Computed values

formula & symmetry & functional & remark & result \\
\hline
cubic SrSnO3 & Pm-3m & DFT (r2SCAN) & doubtful & reciprocal of the direction-averaged inverse hole effective mass 1.067 m0 \\
V3As2Se3 & P-62m & PET-OMat-S (machine-learned potential) & not the ground state & volume 17.8 A^3/atom \\